Simulation summary

With PBEsol ΔSCF on r²SCAN+rVV10 geometries, we obtain for a surface W atom (bonded to H and 10 W, and to Si of the adsorbate; level with the adsorbate-free surface's top heavy atom; one of 3 alike) beside intact adsorbed SiH4 on bare W(110) (coverage 0.88 per nm²) (remark: its lab check passed, but had no case like this; partly dissociated, with a bond stretched by over 18%; at best metastable, as a reacted form is lower) a W 4f7/2 core-level binding energy (CLBE, Fermi-level reference, aligned to one measured peak) of 31.10 eV and a XPS chemical shift of W 4f7/2 from the substrate component of -0.29 eV.